First-principles data

The (010) surface of AgGeSiP3 (Cm) (5.6 Å film) was studied in DFT-r2SCAN, where its density of electronic states g(E) within roughly 0.2 eV on either side of the Fermi level equals 0.368 states/eV per atom. Within v2-sregTM, ScTa₂Ru(010) (Immm) (9.0-Å-thick slab) is found to have a density of electronic states g(E) within roughly 0.2 eV on either side of the Fermi level of 0.882 states/eV per atom. Ti₂AlN(10-10) (P6₃/mmc) (10.3-Å-thick slab) was studied in DFT-r2SCAN, where its density of electronic states g(E) within roughly 0.2 eV on either side of the Fermi level equals 0.703 states/eV per atom. ordered Hf₀.₂₅Ti₀.₇₅Si(110) (Pmc2₁) (8.3-Å-thick slab) was studied in DFT-PBEsol, where its density of electronic states g(E) within roughly 0.2 eV on either side of the Fermi level equals 0.738 states/eV per atom. Within DFT-r2SCAN, SrMgPd₂Ga (I-4m2) is found to have a density of electronic states g(E) within roughly 0.2 eV on either side of the Fermi level of 0.441 states/eV per atom. A (100) slab of Nb₈V₂Mo (slab thickness of about 8 Å, indexed in the ordered cell, V atoms nearest the surface replaced with Ta) was studied in mBEEF, where its density of electronic states g(E) within roughly 0.2 eV on either side of the Fermi level equals 1.060 states/eV per atom. Within DFT-HSE06, a (110) film of Sc2HfCu (about 9 Å thick (on the ordered crystal's own axes), with Mn for the outermost Cu) is found to have a density of electronic states g(E) within roughly 0.2 eV on either side of the Fermi level of 0.792 states/eV per atom, a spin polarization near the Fermi level of 17.51 % and a maximum site-projected spin moment of 4.356 μB. Ca₂AgGaN (P2₁/m) was studied in DFT-PBEsol, where its density of electronic states g(E) within roughly 0.2 eV on either side of the Fermi level equals 0.339 states/eV per atom. Within DFT-HSE06, Ru₃GeSi₂ (P4/mmm) is found to have a density of electronic states g(E) within roughly 0.2 eV on either side of the Fermi level of 0.120 states/eV per atom. Within HISS, the (110) surface of inverse Heusler Mn2CoGa (F-43m) (6.0 Å film) is found to have a density of electronic states g(E) within roughly 0.2 eV on either side of the Fermi level of 0.186 states/eV per atom, a spin polarization near the Fermi level of 75.76 % and a maximum site-projected spin moment of 4.167 μB. Within OFR2, the (100) surface of V7Cr (I4/mmm) (10.4 Å film) is found to have a density of electronic states g(E) within roughly 0.2 eV on either side of the Fermi level of 1.559 states/eV per atom. A (001) slab of germanium dioxide (~10 Å thick, outermost O replaced by Te) was studied in DFT-PBEsol, where its density of electronic states g(E) within roughly 0.2 eV on either side of the Fermi level equals 0.118 states/eV per atom. ScTiCu₄Al₂(110) (I4₁/amd) (10.7-Å-thick slab) was studied in DFT-r2SCAN, where its density of electronic states g(E) within roughly 0.2 eV on either side of the Fermi level equals 0.496 states/eV per atom. The (11-20) surface of WRuB4 (P-6m2) (4.4 Å film) was studied in DFT-r2SCAN, where its density of electronic states g(E) within roughly 0.2 eV on either side of the Fermi level equals 0.405 states/eV per atom. Within DFT-PBEsol, tantalum arsenide(10-10) (P6₃/mmc) (8.7-Å-thick slab) is found to have a density of electronic states g(E) within roughly 0.2 eV on either side of the Fermi level of 0.661 states/eV per atom. Sc3Co2Si4 (C2/m) was studied in DFT (LDA), where its density of electronic states g(E) within roughly 0.2 eV on either side of the Fermi level equals 0.610 states/eV per atom.